DFT results

We ran B3LYP-D4/C-PCM on the fourth intermediate in the aqueous cleavage of the B-N bond of B(NH2)2-NHB(NH2)2 (a cluster model of boron nitride) by HF with H3O⁺ (3 further explicit waters, etchant at 1 mol/L, its parts already together, associative path; at this point: adduct) and found that its B-N distance (bond to the leaving group) is 1.592 Å, its B-F distance (new bond) is 1.428 Å and its angle between the new bond and the bond to the leaving group is 106 degrees.

When the transition state of the gas-phase ligand exchange Ta((CH3)3CN)(N(CH3)2)3 + BCl3 → Ta((CH3)3CN)(N(CH3)2)2Cl + BCl2N(CH3)2 (singlet path, step 2 of 2) is calculated with ωB97X-D3(BJ), the B-N distance (bond that the reaction forms) is 1.44 Å and the B-N Mayer bond order (bond that the reaction forms) is 1.16.